We ran TASK on an O vacancy with added H and OH near the interface of nitrided SiO2 on the polar faces of 4H-SiC (nitrided SiO2/4H-SiC(0001) Si-face interface 1, 0.9 Å into the amorphous SiO2) (remark: one site in one model; a lower structure may be missing; the same calculation in HSE06 missed its lab check) and found that its transition level above valence band of 4H-SiC (+2/0) is 0.47 eV.